Calculated properties

| Compound | Symmetry | Case | Method | Remark | Result |
|---|---|---|---|---|---|
| zinc-blende ZnS | F-43m | vacancy of Zn, net spin 0 μB at charge 0 and 1 μB at charge -1 | DFT-r2SCAN | the spin is unsure; one charge is never the lowest (negative U); less sure for a partly filled level; such values missed their lab check | lattice relaxation energy in charge state -1, starting from the relaxed structure of charge state 0 2.63 eV |
| CaF2 | Fm-3m | vacancy of F, net spin 1 μB at charge 0 and 0 μB at charge -1 | DFT-HSE06 | such values missed their lab check | lattice relaxation energy in charge state 0, starting from the relaxed structure of charge state -1 1.29 eV; mean number of phonons emitted (Huang–Rhys factor) on relaxing in charge state 0 from the charge -1 geometry 30; ħω_eff, charge state q = 0, along the 0/-1 configuration coordinate 36 meV; lattice relaxation energy in charge state -1, starting from the relaxed structure of charge state 0 1.19 eV; mean number of phonons emitted (Huang–Rhys factor) on relaxing in charge state -1 from the charge 0 geometry 27; ħω_eff, charge state q = -1, along the 0/-1 configuration coordinate 36 meV |
| sapphire (alumina) | - | Mo at an interstitial site (Mo_i), overall spin moment 3 μB when the defect charge is +3, 2 μB when it is +2 | DFT-r2SCAN | the same atoms are lower as another defect; such values missed their lab check | lattice relaxation energy in charge state +3, starting from the relaxed structure of charge state +2 1.30 eV; mean number of phonons emitted (Huang–Rhys factor) on relaxing in charge state +3 from the charge +2 geometry 20; ħω_eff, charge state q = +3, along the +3/+2 configuration coordinate 56 meV; lattice relaxation energy in charge state +2, starting from the relaxed structure of charge state +3 1.37 eV; mean number of phonons emitted (Huang–Rhys factor) on relaxing in charge state +2 from the charge +3 geometry 20; ħω_eff, charge state q = +2, along the +3/+2 configuration coordinate 60 meV |
| C | Fd-3m | Cd on C's site, net spin 2 μB at charge 0 and 1 μB at charge -1 | HISS | such values missed their lab check | lattice relaxation energy in charge state 0, starting from the relaxed structure of charge state -1 0.14 eV; mean number of phonons emitted (Huang–Rhys factor) on relaxing in charge state 0 from the charge -1 geometry 2.6; ħω_eff, charge state q = 0, along the 0/-1 configuration coordinate 52 meV; lattice relaxation energy in charge state -1, starting from the relaxed structure of charge state 0 0.14 eV; mean number of phonons emitted (Huang–Rhys factor) on relaxing in charge state -1 from the charge 0 geometry 2.6; ħω_eff, charge state q = -1, along the 0/-1 configuration coordinate 55 meV |
| wurtzite gallium nitride | No. 186 | Be on the Ga site paired with F on the N site (BeGa–FN), overall spin moment 1 μB when the defect charge is 0, 0 μB when it is -1 | HISS | one charge is never the lowest (negative U); such values missed their lab check | lattice relaxation energy in charge state 0, starting from the relaxed structure of charge state -1 1.27 eV; mean number of phonons emitted (Huang–Rhys factor) on relaxing in charge state 0 from the charge -1 geometry 49; ħω_eff, charge state q = 0, along the 0/-1 configuration coordinate 24 meV; lattice relaxation energy in charge state -1, starting from the relaxed structure of charge state 0 1.17 eV; mean number of phonons emitted (Huang–Rhys factor) on relaxing in charge state -1 from the charge 0 geometry 37; ħω_eff, charge state q = -1, along the 0/-1 configuration coordinate 29 meV |
| 4H-silicon carbide | No. 186 | Ga on the Si site paired with a Si vacancy (GaSi–VSi), on a hexagonal Si lattice site and a quasi-cubic Si lattice site, respectively, total spin moment 3 μB in the -2 charge state and 2 μB in the -3 charge state | DD-r²SCAN | the spin is unsure; the pair isn't bound at some charges; such values missed their lab check | lattice relaxation energy in charge state -2, starting from the relaxed structure of charge state -3 0.35 eV; mean number of phonons emitted (Huang–Rhys factor) on relaxing in charge state -2 from the charge -3 geometry 4.8; ħω_eff, charge state q = -2, along the -2/-3 configuration coordinate 64 meV; lattice relaxation energy in charge state -3, starting from the relaxed structure of charge state -2 0.35 eV; mean number of phonons emitted (Huang–Rhys factor) on relaxing in charge state -3 from the charge -2 geometry 4.6; ħω_eff, charge state q = -3, along the -2/-3 configuration coordinate 68 meV |
| monoclinic ZrO2 | P21/c | Ag on Zr's site, net spin 0 μB at charge +1 and 1 μB at charge 0 | DD-r²SCAN | the same atoms are lower as another defect; the spin is unsure; one charge is never the lowest (negative U); such values missed their lab check | lattice relaxation energy in charge state 0, starting from the relaxed structure of charge state +1 1.47 eV |
| diamond cubic silicon | No. 227 | Pt at a substitutional site paired with Sb at a substitutional site (PtSi–SbSi), overall spin moment 1 μB when the defect charge is 0, 0 μB when it is -1 | DFT-r2SCAN | the spin is unsure; such values missed their lab check | lattice relaxation energy in charge state 0, starting from the relaxed structure of charge state -1 0.15 eV; mean number of phonons emitted (Huang–Rhys factor) on relaxing in charge state 0 from the charge -1 geometry 11; ħω_eff, charge state q = 0, along the 0/-1 configuration coordinate 13 meV; lattice relaxation energy in charge state -1, starting from the relaxed structure of charge state 0 0.14 eV; mean number of phonons emitted (Huang–Rhys factor) on relaxing in charge state -1 from the charge 0 geometry 9.6; ħω_eff, charge state q = -1, along the 0/-1 configuration coordinate 14 meV |
| HfSiO4 | I41/amd | Ni on Hf's site, net spin 3 μB at charge +1 and 2 μB at charge 0 | DFT-r2SCAN | the spin is unsure; from an extrapolated curve; such values missed their lab check | lattice relaxation energy in charge state +1, starting from the relaxed structure of charge state 0 0.71 eV; mean number of phonons emitted (Huang–Rhys factor) on relaxing in charge state +1 from the charge 0 geometry 14 |
| beta-gallium oxide | - | Ca on the Ga site paired with a Ga vacancy (CaGa–VGa), Ga sites with 4 O ligands, mean bond length 1.84 Å, and 4 O ligands, mean bond length 1.84 Å, net spin moment 3 μB when the charge is +3 and 4 μB when it is +2 | HISS | it has rearranged away from the named sites; the same atoms are lower as another defect; the spin is unsure; one charge is never the lowest (negative U); such values missed their lab check | lattice relaxation energy in charge state +3, starting from the relaxed structure of charge state +2 1.89 eV |
| β-silicon nitride | No. 176 | Al on the Si site paired with a Si antisite on the N site (AlSi–SiN), 3-fold Si-coordinated N site, mean distance 1.74 Å, total magnetic moment 0 μB for q = 0 and 1 μB for q = -1, metastable configuration for q = 0 | DFT-HSE06 | one charge is never the lowest (negative U); the pair isn't bound at some charges; such values missed their lab check | lattice relaxation energy in charge state 0, starting from the relaxed structure of charge state -1 1.23 eV; mean number of phonons emitted (Huang–Rhys factor) on relaxing in charge state 0 from the charge -1 geometry 27; ħω_eff, charge state q = 0, along the 0/-1 configuration coordinate 40 meV; lattice relaxation energy in charge state -1, starting from the relaxed structure of charge state 0 1.42 eV; mean number of phonons emitted (Huang–Rhys factor) on relaxing in charge state -1 from the charge 0 geometry 35; ħω_eff, charge state q = -1, along the 0/-1 configuration coordinate 37 meV |
| cubic gallium arsenide | - | Mo on the Ga site (MoGa), overall spin moment 1 μB when the defect charge is 0, 0 μB when it is -1 | HISS | the spin is unsure; such values missed their lab check | lattice relaxation energy in charge state 0, starting from the relaxed structure of charge state -1 0.07 eV; mean number of phonons emitted (Huang–Rhys factor) on relaxing in charge state 0 from the charge -1 geometry 3.1; ħω_eff, charge state q = 0, along the 0/-1 configuration coordinate 21 meV; lattice relaxation energy in charge state -1, starting from the relaxed structure of charge state 0 0.07 eV; mean number of phonons emitted (Huang–Rhys factor) on relaxing in charge state -1 from the charge 0 geometry 3.1; ħω_eff, charge state q = -1, along the 0/-1 configuration coordinate 21 meV |
| alpha-quartz silica | No. 154 | Zr on the Si site paired with a native O interstitial (Zr_Si–O_i), overall spin moment 2 μB when the defect charge is +2, 1 μB when it is +1 | HISS | it has rearranged away from the named sites; from an extrapolated curve; such values missed their lab check | lattice relaxation energy in charge state +2, starting from the relaxed structure of charge state +1 2.64 eV |
| bixbyite indium oxide | - | H at an interstitial site paired with a native O interstitial (H_i–O_i), total magnetization (μB): 1 for q = +2, 0 for q = +1, metastable minimum for q = +1 | DD-r²SCAN | the pair isn't bound at some charges; such values missed their lab check | lattice relaxation energy in charge state +2, starting from the relaxed structure of charge state +1 1.23 eV; mean number of phonons emitted (Huang–Rhys factor) on relaxing in charge state +2 from the charge +1 geometry 33; ħω_eff, charge state q = +2, along the +2/+1 configuration coordinate 34 meV; lattice relaxation energy in charge state +1, starting from the relaxed structure of charge state +2 1.59 eV; mean number of phonons emitted (Huang–Rhys factor) on relaxing in charge state +1 from the charge +2 geometry 37; ħω_eff, charge state q = +1, along the +2/+1 configuration coordinate 40 meV |
| InGaZnO4 (IGZO) | No. 10 | Hf on the In site paired with a native O interstitial (Hf_In–O_i), ordered-cation cell, In site, coordination number 6 (O), d_avg = 2.19 Å, M = 0 μB (q = +1), M = 1 μB (q = 0), metastable at q = +1 | HISS | a lower electronic state was found; one charge is never the lowest (negative U); such values missed their lab check | lattice relaxation energy in charge state +1, starting from the relaxed structure of charge state 0 3.10 eV; mean number of phonons emitted (Huang–Rhys factor) on relaxing in charge state +1 from the charge 0 geometry 56; ħω_eff, charge state q = +1, along the +1/0 configuration coordinate 55 meV; ħω_eff, charge state q = 0, along the +1/0 configuration coordinate 35 meV |
| rutile TiO2 | P42/mnm | Mo on Ti's site, net spin 0 μB at charge +2 and 1 μB at charge +1 | DD-r²SCAN | depends on the cell's size; such values missed their lab check | lattice relaxation energy in charge state +2, starting from the relaxed structure of charge state +1 1.05 eV; mean number of phonons emitted (Huang–Rhys factor) on relaxing in charge state +2 from the charge +1 geometry 26; ħω_eff, charge state q = +2, along the +2/+1 configuration coordinate 35 meV; lattice relaxation energy in charge state +1, starting from the relaxed structure of charge state +2 1.04 eV; mean number of phonons emitted (Huang–Rhys factor) on relaxing in charge state +1 from the charge +2 geometry 30; ħω_eff, charge state q = +1, along the +2/+1 configuration coordinate 29 meV |